Simulation summary

GaN (gallium nitride), Be-Mn pair (Be_Ga–Mn_Ga), charge +1, spin 1, about Cs symmetry, nucleus: N with 1 Mn at 1.83 Å and 3 Ga at 2.02 to 2.04 Å, 1.83 Å from the atom with the most spin, mean of 2 alike / HSE06 / ¹⁴N Fermi contact hyperfine constant -3.33 MHz / ¹⁴N anisotropic hyperfine constant b (A∥ = a + 2b) -2.39 MHz / ¹⁴N nuclear quadrupole coupling constant 1.24 MHz / asymmetry parameter η 0.22 / spin-up minus spin-down electron count in the atom's Voronoi cell -0.064 electrons / local s-channel spin population (PAW-sphere projection) -0.004 electrons
monoclinic gallium oxide, Zr-H pair (Zr_Ga–Hᵢ), charge 0, at a 6-fold site of Ga, Cs symmetry, atom: the defect's H, with 2 Ga, 1 Zr and 4 O as neighbours / r²SCAN / largest principal self-force constant with all other atoms frozen 8.17 eV/Å² / second-largest eigenvalue of the single-atom Hessian (all other atoms frozen) 5.96 eV/Å² / on-site force constant along the softest direction (all other atoms fixed) 4.79 eV/Å² / ΔZPE (H − D, harmonic approximation) 70 meV
bare NiO(100), etch step SF6(g) → 2 F (each on 1 Ni) + SF4 (on 1 Ni), where the SF4 is held only through its F, with no bond from its S to the surface (SF6 breaking its S-F bond), 1.38 nm² cell / RPBE//r²SCAN+rVV10 (remark: not checked against measurements; no Hubbard U) / adsorption energy before reaction (negative if bound) 0.28 eV / ΔE_rxn (separated reactants → product) -1.29 eV
reaction HCOOH* → HCO* + OH* on Mo(321) precovered with 2.4 (Cp) per nm², 1.67 nm² cell / RPBE//rev-vdW-DF2 (remark: the layer has a lower arrangement that the search missed; the clean surface's cell may differ in width) / transition-state energy relative to that on the clean surface, both referenced to the gas phase 0.15 eV
metathesis reaction ScBr₃ + SiH₂I₂ → ScBr₂I + SiH₂BrI in the gas phase / ωB97M-V//ωB97X-D3(BJ) (remark: not checked against measurements) / activation enthalpy at 298 K relative to the separated reactants on the singlet surface 15.4 kJ/mol
CuAu-ordered GaAlAs2 in P-4m2, Ir on Al's site, an ordered alloy / DD-RSH-CAM (remark: spin-orbit coupling matters here, and is left out; less sure for a partly filled d or f shell; a charge may not be stable) / (−1/−2) level's depth below the conduction band minimum 0.09 eV
polar orthorhombic HfO₂ (space group Pca2_1) with 6.25% of the cations replaced by Al and 6.25% by Ta, (001) film at -2% biaxial strain, one quasi-random Hf28Al2Ta2O64 cell, uniform polarization reversal with oxygen crossing the cation planes, through Pbcm / LDA (remark: not checked against measurements) / ferroelectric switching energy barrier 139.2 meV per formula unit / total energy change on polarization reversal with the dopant configuration frozen 0.7 meV per formula unit / spontaneous polarisation along c, taken as half the switched charge 71.2 μC/cm2
monoclinic zirconia, Ba-on-Zr substitution (Ba_Zr), net spin 1 μB at charge +1 and 0 μB at charge 0 / HISS (remark: the same atoms are lower as another defect; such values missed their lab check) / reorganization energy in charge state +1, from the optimized geometry of charge state 0 1.36 eV / Huang–Rhys S of the final charge state +1 after a vertical transition at the geometry of charge state 0 31 / ħΩ (charge +1, +1/0 configuration coordinate) 39 meV / reorganization energy in charge state 0, from the optimized geometry of charge state +1 1.51 eV / Huang–Rhys S of the final charge state 0 after a vertical transition at the geometry of charge state +1 33 / ħΩ (charge 0, +1/0 configuration coordinate) 41 meV